Calculated properties

According to HSE06-D3//r2SCAN+rVV10, MeNH2 adsorbed on α-quartz SiO2(0001) with 9.7 geminal silanols per nm² (coverage 0.70 per nm², intact) (remark: the same calculation in r2SCAN+rVV10 missed its lab check) has a binding energy to the surface (negative if bound) of -0.72 eV. According to RPBE-D3//r2SCAN+rVV10, GaMe3 adsorbed on bare Si(100), with buckled dimers (p(2×2)) (not dissociated, surface concentration 0.85E14 cm-2) (remark: the same calculation in r2SCAN+rVV10 missed its lab check; at best metastable, as a reacted form is lower in r2SCAN+rVV10) has a binding energy to the surface (negative if bound) of -0.37 eV.